Calculated properties

At the ωB97X-D3(BJ) level, the gas-phase oxidative insertion of Rh(Me-amd)(CO) into SiH2Cl2 to form RhH(Me-amd)(SiHCl2)(CO) (Me-amd: N,N'-dimethylacetamidinate) shows a Hirshfeld charge of Rh in the first reactant of 0.21 e, a length of the reacting Si–H bond in the second reactant of 1.47 angstrom, a Mayer bond order of the reacting Si-H bond in the second reactant of 0.94 and a Hirshfeld (stockholder) charge of silicon in the second reactant of 0.35 e. According to ωB97X-D3(BJ), Rh(CH2CHCH2)(CO) + SiH2Cl2 → Rh(CH2CHCH2)(SiH2Cl)Cl(CO) (gas phase, oxidative addition) has a Hirshfeld charge of Rh in the first reactant of 0.19 e, a length of the reacting Si–Cl bond in the second reactant of 2.04 angstrom, a Mayer bond order of the reacting Si-Cl bond in the second reactant of 1.18 and a Hirshfeld (stockholder) charge of silicon in the second reactant of 0.35 e.